Computed values

1. Ga3InSe4 in P3m1, #156, Bi_{Se} (site 3 of 4), 1 in every 16 substituted: PBE+D3(BJ) substitution energy 2.03 eV
2. HfSSe in P3m1, sheet, 1 layer: GGA-PBEsol electron affinity χ 5.06 eV
3. NiAsSe in P213, Te substituting for Se, 1 in 8: r²SCAN (remark: doubtful: it includes the strain energy of another functional's geometry) substitution energy 0.54 eV
4. CuS3Sc3SeTe in P-6, #174: DFT-LDA (remark: doubtful: it includes the strain energy of another functional's geometry) E_form -1.08 eV/atom
5. GeMg2O6Ti in R3, #146, neutral Ti_{i}, supercell of 40 atoms: mBJ net spin magnetization integrated over the cell 2 μB, largest on-site spin moment 0.611 μB
6. Ba2O6PbTi in Fm-3m, #225, Rb_{Ba}, 1 in every 6 substituted: GGA-PBE (remark: doubtful) net spin magnetization integrated over the cell 0.352 μB, largest on-site spin moment 0.034 μB
7. rocksalt hafnium carbide in Fm-3m, #225, (001) slab, 9.3 Å thin film: PBE+SOC work function 3.96 eV; vs experiment: HfC (Fm-3m): work function = 3.4 eV
8. Al2SSe in P-6m2, #187, C_{Al} (next to 1 Al and 3 S), 1 in every 16 substituted: PBE+D3(BJ) substitution energy 5.15 eV
9. Al2NP in P3m1, (11-20) surface, 5.2 Å film: GGA-PBE ionization potential (IP) 5.36 eV
10. BaHgPb in C2/m, #12, (001) slab, 12.2 Å thin film: GGA-PBEsol surface energy σ 0.49 J/m^2
11. MoSTe in R3m, #160: PBE+D3(BJ) directional harmonic mean hole mass ⟨1/mh*⟩⁻¹ 0.853 m_0
12. Sr2AgAuP2 in P-6m2, neutral P-on-Au antisite, 24-atom cell, from the pure elements: SevenNet-0 (machine-learned potential) E_f 0.80 eV